crystal, symmetry, case, theory, result
HgCu₂SiSTe₂Se, Cm, under +2.4% shear between [001] and [010], WC, energy relative to the unstrained cell 1.024 meV/atom; shear stress 0.550 GPa
Mg₂BaSeS₂, Immm, "uniaxial ε_[001] = +3%, ε_⊥ = 0", LDA, "energy relative to the unstrained cell 6.208 meV/atom; uniaxial stress, positive in tension 2.964 GPa"
Al₂InN₃, P3̄m1, "uniaxial ε_[11̄00] = +3%, ε_⊥ = 0", rMS-RPBEl, "energy relative to the unstrained cell 11.07 meV/atom; uniaxial stress, positive in tension 12.10 GPa"
Rh₂Re, Cmcm, biaxially strained by +2% in the (010) plane, SevenNet-0 (machine-learned potential), "energy relative to the unstrained cell 7.370 meV/atom; mean in-plane stress, positive in tension 4.276 GPa"
Zn₄MgSeTe₄, Imm2, uniaxial strain ε = +1.2% along [001], PBEsol, "energy relative to the unstrained cell 0.487 meV/atom; uniaxial stress, positive in tension 0.476 GPa"
CdAlGaSe3Te, P1, +3% biaxial strain in the (100) plane, PBEsol, "energy relative to the unstrained cell 9.604 meV/atom; mean in-plane stress, positive in tension 1.831 GPa"
Sn₂CdZnP₂As₂, C2, uniaxial strain ε = +3% along [001], PBEsol, "energy relative to the unstrained cell 3.800 meV/atom; uniaxial stress, positive in tension 1.666 GPa"
AlGaMgSeS₂Te, P1, biaxially strained by -0.8% in the (001) plane, PBEsol, "energy relative to the unstrained cell 0.411 meV/atom; mean in-plane stress, positive in tension -0.335 GPa"
hexagonal ZnTe, P6₃mc, biaxially strained by +1% in the (112̄0) plane, MACE-MPA-0 (machine-learned potential), "energy relative to the unstrained cell 1.539 meV/atom; mean in-plane stress, positive in tension 0.823 GPa"
V₂LuLaO₈, I4̄m2, biaxially strained by +0.5% in the (001) plane, r²SCAN, "energy relative to the unstrained cell 0.489 meV/atom; mean in-plane stress, positive in tension 1.108 GPa"
Lu₂YF₃Br₆, C2/m, uniaxial strain ε = -0.5% along [001], rVV10, "energy relative to the unstrained cell 0.077 meV/atom; uniaxial stress, positive in tension -0.178 GPa"
WCaBa₂O₆, C2/m, uniaxial strain ε = -1% along [001], LDA, "energy relative to the unstrained cell 0.836 meV/atom; uniaxial stress, positive in tension -1.742 GPa"